Be4BPS4 (R3m) was studied in r²SCAN, where its energy above the convex hull of competing phases equals 85 meV/atom and its atomisation energy per atom equals 4.65 eV per atom. the (001) Na$_2$SrTeI$_2$ surface (P4/nmm) was studied in HSE06, as a correction to r²SCAN+rVV10, where its ionization energy (HSE06) equals 5.07 eV and its HSE06 electron affinity equals 2.26 eV. Within r²SCAN+rVV10, the (100) Zr$_2$Se surface (Pnnm) is found to have a surface energy of 1.40 J/m^2. Na$_2$SrTh$_2$Mg$_4$P$_4$N$_2$S (I4/mmm) was studied in r²SCAN+rVV10, where its calculated electronic band gap equals 1.82 eV. Within r²SCANh, Ba2HfTiO6 (Fm-3m) is found to have a calculated smallest direct gap of 3.77 eV, a calculated energy gap including spin-orbit interaction of 3.74 eV, a volumetric mass density of 7.34 g cm⁻³ and an energy above the convex hull of competing phases of 4 meV/atom. Measurements on BaHf0.5Ti0.5O3 (alloy, amorphous) find an optical gap of 4.6 eV (film, spectroscopic ellipsometry). the (110) NaAlSe$_2$ surface (I-42d) was studied in r²SCAN, where its surface energy equals 0.48 J/m^2. Pa4Re7Ge6 (Im-3m) was studied in r²SCAN, where its mean atomic volume equals 17.5 A^3/atom. Within r²SCAN, D022 TaPt3 (I4/mmm) is found to have a compression modulus of 287 GPa. Within HSE06, AgAuAl2O4 (P-6m2) is found to have a calculated electronic band gap of 1.49 eV. Within r²SCAN+rVV10, ScGaS3 (R3m) is found to have a net spin moment of 0.00 Bohr magnetons per atom. Within r²SCAN, MgTiTeO6 (P321) is found to have a mean atomic volume of 10.9 A^3/atom. Within RPBE, Pb$_4$Ru$_4$O$_{13}$ (F-43m) (compare: elements) is found to have a RPBE equilibrium volume of 13.63 A^3/atom, an energy of formation E$_f$ at the RPBE level of -0.938 eV per atom and a maximum atomic moment m$_{max}$ at the RPBE level of 0.70 μ_B. Within r²SCAN, NbInSi (P4/nmm) is found to have an E$_f$ of -0.14 eV per atom. The (10-1) surface of NaSrCu2ScZrSe6 (P21) (against: TiO2) was studied in r²SCAN (remark: about 1.8 eV less on a face of like energy), where its semilocal ionisation potential IP = E$_{vac}$ − E$_V$ equals 4.39 eV and its EA (semi-local DFT) equals 3.69 eV. TaSbO$_4$F$_2$ (P-3m1) was studied in HSE06, where its calculated electronic band gap equals 4.92 eV. CsRbC$_2$O$_4$ (Pnma) was studied in r²SCAN+rVV10, where its net spin moment equals 0.00 Bohr magnetons per atom. the (010) GaSe$_2$ surface (P-1) was studied in r²SCAN+rVV10, where its surface energy equals 0.15 J/m^2. Sr16Ge3As2Te7 (P1) was studied in HSE06, where its calculated electronic band gap equals 1.36 eV. Within r²SCAN, TiMnSi$_2$ (Pbam) is found to have a net spin moment of 0.00 Bohr magnetons per atom. Within r²SCAN, Bi$_2$Ti$_2$O$_7$ (Fd-3m) is found to have a shear modulus of 81 GPa and an elastic modulus (E) of 213 GPa. The (001) surface of Ti3NbGaGe7 (Imm2) was studied in the study of adsorption in BEEF-vdW (on RPBE's structures), where its standard deviation of the hydrogen adsorption energy over the BEEF-vdW ensemble equals 0.08 eV, its standard deviation of the nitrogen adsorption energy over the BEEF-vdW ensemble equals 0.31 eV and its BEEF-vdW ensemble uncertainty in the adsorption energy difference between H and N equals 0.27 eV. Within r²SCAN, Ca$_2$MgIrO$_6$ (P2$_1$/c) is found to have a mean atomic volume of 11.4 A^3/atom. Zr$_8$Ni$_9$Si$_7$ (Cm) was studied in r²SCAN, where its mean atomic volume equals 14.8 A^3/atom. Nb$_6$AsS$_7$ (P-6) was studied in r²SCAN, where its E$_f$ equals -1.21 eV per atom.